* V<sub>10</sub>Co (C2/m, #12), (001)-oriented surface, 11.1-Å-thick slab: SevenNet-l3i5 (machine-learned potential) surface energy 3.19 J/m²